Calculated properties

first intermediate in the aqueous cleavage of the Si-Ge bond of SiH2-Ge on an edge of a ten-atom cage cut from silicon and capped with H, as on a (100) face, with Si elsewhere (a cluster model of SiGe) by HF2⁻, 3 further explicit waters, etchant at 1 mol/L, associative path; at this point: adduct by B3LYP-D4/C-PCM => Si-Ge distance (bond to the leaving group) 2.550 Å, Si-F distance (new bond) 1.898 Å, angle between the new bond and the bond to the leaving group 173 degrees
cassiterite (tin(IV) oxide), vacancy–Nb complex (VSn–NbSn), charge -2, spin 1/2, about C1 symmetry, nucleus: Nb with 6 O at 1.80 to 2.17 Å, part of the defect, 5.02 Å from the atom with the most spin by DD-PBE0 on HSE06 geometries (remark: transition-metal guests' couplings missed their lab check) => isotropic ⁹³Nb hyperfine coupling a -0.14 MHz, axial ⁹³Nb hyperfine coupling b (A∥ = a + 2b) 0.15 MHz
gaseous OsI4, name: osmium tetraiodide by binary-encounter-Bethe (BEB) theory on G0W0 levels//ωB97X-D3(BJ) (remark: not checked against measurements) => total electron-impact ionization cross section at 70 eV 28.5 Å², total electron-impact ionization cross section at 100 eV 26.2 Å², total electron-impact ionization cross section at 200 eV 19.2 Å², total electron-impact ionization cross section at 500 eV 10.6 Å², total electron-impact ionization cross section at 1000 eV 6.27 Å²
sixfold-coordinated site on the α-AlF3 (01-12) surface, reaction Al* + 3 F* + 2 CH3CN(g) → Al vacancy + AlF3(CH3CN)2(g) at a top Al atom (originally bonded to 6 F), 1.92 nm² cell by HSE06-D3(BJ)//r²SCAN+rVV10 (remark: not checked against measurements) => overall reaction energy per atom removed 3.46 eV
hydroxylated monoclinic (-111) HfO2 with surface densities of 2.3 × 10¹⁴ cm⁻² terminal OH, 2.3 × 10¹⁴ cm⁻² bridging OH and 2.3 × 10¹⁴ cm⁻² H2O, Cl atom (bonded to Hf, and to Hf of the surface) of intact adsorbed HfCl4, coverage 0.76 per nm² by r²SCAN ΔSCF on r²SCAN+rVV10 geometries (remark: not checked against measurements; a bond of the surface opens) => core-level Cl 2p3/2 binding-energy shift (relative to Cl bonded to Hf in gaseous HfCl4) -2.15 eV, initial-state part of the Cl 2p3/2 shift (relative to Cl bonded to Hf in gaseous HfCl4) -0.88 eV, final-state (screening) part of the Cl 2p3/2 shift (relative to Cl bonded to Hf in gaseous HfCl4) -1.27 eV
otherwise clean (10-10)-oriented GaN surface, reaction H* + H* → H2(g) (recombinative desorption) at two bonded surface atoms (Sc-H and N-H), 1.32 nm² cell by HSE06-D3(BJ)//r²SCAN+rVV10 (remark: not checked against measurements) => reaction energy (to the separated products) 1.04 eV, reaction energy (to the adsorbed products, before desorption) 0.75 eV, desorption energy of the gaseous product 0.29 eV
SiH2I2 adsorbed on a silicon-terminated NbSi2(10-12) slab precovered with 9.1 chlorine atoms per nm², 1.53 nm² cell by rev-vdW-DF2 (remark: the surface itself rearranges; the layer rearranges into a lower form than its reference; it may split as it lands; the layer has a lower arrangement that the search missed; the search may have missed a lower arrangement of the layer; may include a further rebuilding of the surface) => I-Si bond length within the adsorbate 2.45 Å, longest Si-H bond length within the adsorbate 1.49 Å
the gas-phase oxidative addition MoHCp(CO)2 + H2 → MoH3Cp(CO)2 by transition-state theory with Eckart tunneling on PBE0-D3(BJ)//ωB97X-D3(BJ) (remark: the same calculation in ωB97M-V missed its lab check on rates; in ωB97M-V at 300 °C it's limited by collisions, so only an upper bound; overstated, as the saddle lies below the reactants; may be far slower at low pressure) => log10 of the rate constant in cm³ molecule⁻¹ s⁻¹ (100 °C, high-pressure limit) -8.8, log10 of the rate constant in cm³ molecule⁻¹ s⁻¹ (200 °C, high-pressure limit) -8.8, log10 of the rate constant in cm³ molecule⁻¹ s⁻¹ (300 °C, high-pressure limit) -8.7, log10 of the rate constant in cm³ molecule⁻¹ s⁻¹ (400 °C, high-pressure limit) -8.7